Simulation summary

* PtNi₅(1 1 0) surface (space group P4/mmm), 3.6 Å film: HSE06 (remark: doubtful: the run may have ended in a false, metastable or unconverged electronic or spin state) magnetic moment 0.80 μB per atom
* WCuAl(0001) surface (space group P3₁12), 10.6 Å film: PBEsol work function 4.59 eV
* La₂PdSi₃ (space group P6/mmm), Pb-on-Si substitution, 1 in 12: optB88-vdW (remark: doubtful: it includes the strain energy of another functional's geometry) substitution energy 1.55 eV
* GdFe₂B₂(1 0 0) surface (space group I4/mmm), 7.2 Å film: r2SCAN work function 4.29 eV
* BaScAuS₃(0 1 0) surface (space group P2₁/m), 7.8 Å film: HISS calculated band gap 3.24 eV
* Mg₂Au₄AgAl(11-20) surface (space group R-3m), 9.1 Å film: HSE06 calculated band gap 0.00 eV
* TaRh₂Al(1 0 0) surface (space group I4/mmm), 6.1 Å film: r2SCAN density of states within about 0.2 eV of the Fermi level 0.833 states/eV per atom
* ScAuIn (space group P-6m2): HSE06 (remark: doubtful: it includes the strain energy of another functional's geometry) formation energy -0.63 eV per atom